Calculated properties

According to DFT (r2SCAN), ScFe2Sn (space group Fm-3m) (no spin) has a formation energy per atom of 0.1 eV atom⁻¹.
According to r2SCAN+rVV10, WTiLa2S6 (space group P-1) has a highest magnetic moment on any atom of 0.83 μB, a net magnetization of 0.01 T, a magnitude of the spin polarization at the Fermi level of 17 % and a ferromagnetic stabilization energy relative to the lowest competing magnetic order of -11 meV per magnetic atom.
At the DFT (r2SCAN) level, Th3Mo2Os5 (space group R-3m) (remark: the magnetic order is undecided) shows a net magnetic moment μ of 0.0 μB/atom.
According to r2SCAN+rVV10, YLaSiS5 (space group P2_1/c) has a V/N of 24 Å³ per atom.